HSE06 gives a defect pair of a Hf vacancy and the H interstitial in monoclinic HfO2 (net magnetization 0 μB (q = +1), 1 μB (q = 0), metastable geometry for q = +1) (remark: may be a broken-symmetry spin state; such values missed their lab check) an effective mode energy in charge state +1, one-dimensional +1/0 configuration coordinate of 24 meV, an E_rel (q = 0, from the q = +1 geometry) of 1.13 eV, a Huang–Rhys factor in charge state 0, starting from the geometry of charge state +1 of 34, an effective mode energy in charge state 0, one-dimensional +1/0 configuration coordinate of 27 meV and a FWHM at 0 K of the luminescence from electron capture by a centre of charge +1 of 0.51 eV.
r2SCAN gives a substitutional O atom in Si (total spin moment of 1 μB in the +1 charge state and 0 μB in the 0 charge state) (remark: it has rearranged away from the named sites; a lower electronic state was found; one charge would lose its carrier to a band; such values missed their lab check) an effective mode energy in charge state +1, one-dimensional +1/0 configuration coordinate of 16 meV, an E_rel (q = 0, from the q = +1 geometry) of 0.24 eV, a Huang–Rhys factor in charge state 0, starting from the geometry of charge state +1 of 22, an effective mode energy in charge state 0, one-dimensional +1/0 configuration coordinate of 11 meV and a FWHM at 0 K of the luminescence from electron capture by a centre of charge +1 of 0.09 eV.